DFT results

- tetragonal (P42/nmc) ZrO2 with La on 12.5% of the cation sites and compensating vacancies on 3.12% of the O sites, with the dopants filling adjacent cation planes in turn, normal to the polar phase's a axis, stress-free, Zr28La4O62 cell: r²SCAN+rVV10 (remark: not checked against measurements; the tetragonal cell is distorted, and is tetragonal only on average; the cell is held, and may deform if free) ε∞ (mean) 4.97
- monoclinic HfO2 of space group P21/c doped with Y (6.25% of cation sites) and Ti (3.12% of cation sites), compensated by vacancies on 1.56% of O sites, stress-free, one quasi-random Hf29Y2TiO63 cell: LDA (remark: not checked against measurements) ε∞ (mean) 4.96
- Y-doped tetragonal (P42/nmc) ZrO2 with Y on 6.25% of cation sites and compensating vacancies on 1.56% of O sites, clamped to the polar phase's (001) plane at +2% biaxial strain, in its own lowest orientation, one quasi-random Zr30Y2O63 cell: r²SCAN (remark: not checked against measurements; the tetragonal cell is distorted, and is tetragonal only on average) ε∞ (mean) 4.80
- Al-doped tetragonal (P42/nmc) Hf0.5Zr0.5O2 with Al on 6.25% of cation sites and compensating vacancies on 1.56% of O sites, clamped to the polar phase's (001) plane at +1% biaxial strain, in its own lowest orientation, one quasi-random Hf15Zr15Al2O63 cell: LDA (remark: not checked against measurements; the tetragonal cell is distorted, and is tetragonal only on average) ε∞ (mean) 5.13
- tetragonal (P42/nmc) ZrO2 with Cd on 9.38% of the cation sites and compensating vacancies on 4.69% of the O sites, stress-free, one quasi-random Zr29Cd3O61 cell: GGA-PBEsol (remark: not checked against measurements; the tetragonal cell is distorted, and is tetragonal only on average) ε∞ (mean) 5.48
- polar orthorhombic (Pca21) ZrO2 with In on 3.12% of the cation sites and Ta on 3.12% of the cation sites, stress-free, one quasi-random Zr30InTaO64 cell: GGA-PBEsol (remark: not checked against measurements) ε∞ (mean) 5.53
- Al,Ta-codoped polar orthorhombic HfO2 (Pca2₁) with 6.25% Al and 6.25% Ta on the cation sites, stress-free, one quasi-random Hf28Al2Ta2O64 cell: r²SCAN (remark: not checked against measurements) ε∞ (mean) 4.69
- Lu-Nb co-doped m-ZrO2 (P21/c), 3.12 cat% Lu and 3.12 cat% Nb, stress-free, one quasi-random Zr30LuNbO64 cell: GGA-PBEsol (remark: not checked against measurements) ε∞ (mean) 5.34
- tetragonal (P42/nmc) Hf0.5Zr0.5O2 co-doped with 3.12 at.% Sc and 3.12 at.% P (cation basis), stress-free, one quasi-random Hf15Zr15ScPO64 cell: HSE (remark: not checked against measurements) ε∞ (mean) 4.53
- polar orthorhombic (Pca21) ZrO2 with Mg on 3.12% of the cation sites and Ta on 6.25% of the cation sites, stress-free, one quasi-random Zr29Ta2MgO64 cell: r²SCAN (remark: not checked against measurements) ε∞ (mean) 5.03
- La,W-codoped polar orthorhombic Hf0.5Zr0.5O2 (Pca2₁) with 12.5% La and 6.25% W on the cation sites, stress-free, one quasi-random Hf13Zr13La4W2O64 cell: r²SCAN+rVV10 (remark: not checked against measurements) ε∞ (mean) 4.94
- tetragonal (P42/nmc) Hf0.5Zr0.5O2 with Sr on 3.12% of the cation sites and compensating vacancies on 1.56% of the O sites, clamped to the polar phase's (001) plane at -2% biaxial strain, in its own lowest orientation, one quasi-random Zr16Hf15SrO63 cell: r²SCAN+rVV10 (remark: not checked against measurements) ε∞ (mean) 4.88
- ZrO2 (polar orthorhombic Pca2₁) doped with Mg on 6.25% of the cation sublattice and charge-balanced by vacancies on 3.12% of O sites, (001) film at 0% biaxial strain, one quasi-random Zr30Mg2O62 cell: r²SCAN (remark: not checked against measurements) ε∞ (mean) 4.87
- monoclinic (P21/c) HfO2 with Al on 12.5% of the cation sites and compensating vacancies on 3.12% of the O sites, with the dopants filling adjacent cation planes in turn, normal to the polar phase's c axis, stress-free, Hf28Al4O62 cell: r²SCAN (remark: not checked against measurements) ε∞ (mean) 4.32
- Hf0.5Zr0.5O2:Yb (18.8 cat%) in the monoclinic P21/c phase with compensating V_O on 4.69% of sites, stress-free, one quasi-random Hf13Zr13Yb6O61 cell: r²SCAN (remark: not checked against measurements) ε∞ (mean) 4.48
- monoclinic (P21/c) HfO2 with La on 12.5% of the cation sites, Ce on 6.25% of the cation sites and compensating vacancies on 3.12% of the O sites, stress-free, one quasi-random Hf26La4Ce2O62 cell: GGA-PBEsol (remark: not checked against measurements) ε∞ (mean) 5.08